We ran r2SCAN meta-GGA on PWO (space group I4_1/amd) and found that its incompressibility is 71 GPa. As measured, PbWO4 (scheelite, I41/a) has a bulk modulus of 64 GPa (298 K, isothermal, K' fixed at 4, high-pressure X-ray diffraction). When Tl2Sb2O(PO4)2 (space group Cm) is calculated with r2SCAN meta-GGA, the V/N is 18.3 Å³/atom. When ruarsite (RuAsS) (space group P21/c) is calculated with HSE06 hybrid DFT, the total magnetic moment per atom is 0.00 μ_B/atom. We ran AMSET without the carriers' screening of phonons (r²SCAN's bands fitted to HSE06's, with spin-orbit coupling) on GeKSb (space group P6_3mc) (temperature: 300, bands: hse06, carriers: electrons, doping: 19) and found that its AMSET thermopower at n = 10¹⁹ cm⁻³ and T = 300 K is -273 μV K⁻¹, its (S²σ)_max (n-type, T = 300 K, AMSET) is 35.1 μW/(cm K²), its maximum n-type power factor along the best axis at 300 K (AMSET) is 43.7 μW/(cm K²), its best-to-worst-axis S²σ ratio at 300 K from AMSET, at the electron concentration that maximizes the best-axis S²σ is 2.4 and its peak n-type ZT at 300 K with an assumed lattice thermal conductivity is 0.66.